Task: estimate the GW (G0W0 from PBEsol) result for tetragonal magnesium oxide (MgO) in P4$_2$/mnm.
Answer: calculated band gap 5.66 eV
As measured, MgO (magnesia, Fm-3m) has a band gap of 7.8 eV.

Q: What does revPBE give for a 2D sheet of molybdenum diselenide (MoSe$_2$)?
A: The mean in-plane Young's modulus of the sheet is 94.42 N/m.